First-principles data

B3LYP-D4/C-PCM with no outer waters gives the monocation [La(C2H4NO2)(OH)(H2O)7]⁺ in water solution (tricapped trigonal prismatic, singlet, ligand bound by 1 carboxyl O; ligand, in any protonation state: glycinate) a O-H bond length of the most positive H of 0.970 Å, a zero-point energy of 649.6 kJ/mol and a coordination number of La of 9. B3LYP-D4/C-PCM with no outer waters predicts that aqueous [Cu(C6H5O3)(H2O)] (distorted T-shaped, singlet, ligand bound by 1 carbonyl O and 1 phenolic O; ligand, in any protonation state: maltolate) has a O-H bond length of the most positive H of 0.972 Å, a zero-point energy of 329.1 kJ/mol and a coordination number of Cu of 3. B3LYP-D4/C-PCM with no outer waters predicts that aqueous [WO2(H2PO4)2(OH)(H2O)]⁻ (distorted octahedral, singlet, ligand bound by 2 phosphoryl O, protonated at phosphoryl O ×4; ligand, in any protonation state: phosphate) has a O-H bond length of the most positive H of 0.973 Å, a zero-point energy of 319.9 kJ/mol and a coordination number of W of 6. B3LYP-D4/C-PCM with no outer waters gives [Fe(C10H13N2O8)(H2O)] in water (distorted octahedral, sextet, ligand bound by 2 amine N and 3 carboxyl O, protonated at carboxyl O; ligand, in any protonation state: ethylenediaminetetraacetate) a O-H bond length of the most positive H of 0.972 Å, a zero-point energy of 724.6 kJ/mol and a coordination number of Fe of 6. B3LYP-D4/C-PCM with no outer waters gives aqueous [Co(C5H7NO4)(H2O)3] (octahedral, quartet, ligand bound by 1 amine N and 2 carboxyl O; ligand, in any protonation state: L-glutamate) a O-H bond length of the most positive H of 0.971 Å, a zero-point energy of 533.2 kJ/mol and a coordination number of Co of 6. B3LYP-D4/C-PCM with no outer waters gives the aqueous species Hf(C2H4NO2)2(OH)4²⁻ (pentagonal bipyramidal, singlet, ligand bound by 2 amine N and 1 carboxyl O; ligand, in any protonation state: glycinate) a O-H bond length of the most positive H of 0.966 Å, a zero-point energy of 499.3 kJ/mol and a coordination number of Hf of 7. B3LYP-D4/C-PCM with no outer waters predicts that the monocation [Ir(C2O4)(H2O)4]⁺ in water solution (octahedral, singlet, ligand bound by 2 carboxyl O; ligand, in any protonation state: oxalate) has a O-H bond length of the most positive H of 0.974 Å, a zero-point energy of 342.6 kJ/mol and a coordination number of Ir of 6.